Simulation summary

[rev-vdW-DF2] PdPtS4, two-dimensional crystal, under an in-plane biaxial strain of +1.5%: hole effective mass (harmonic mean over directions) = 1.056 m0, E(ε) − E(0) = 4.838 meV atom⁻¹, mean normal membrane stress (tension positive) = 1.438 N/m
[DFT (PBE)] K3S2O [P3], +1.6% biaxial strain in the (0001) plane, other dimensions held (remark: doubtful): hole effective mass (harmonic mean over directions) = 3.944 m0
[WC] MgSnZn2O4 [P-42m], at 8 GPa (remark: doubtful): hole effective mass (harmonic mean over directions) = 1.605 m0
[r2SCAN meta-GGA] trigonal MoSSeTe2W [P3m1, No. 156], under biaxial strain of +1.5% in the (0001) plane: hole effective mass (harmonic mean over directions) = 0.871 m0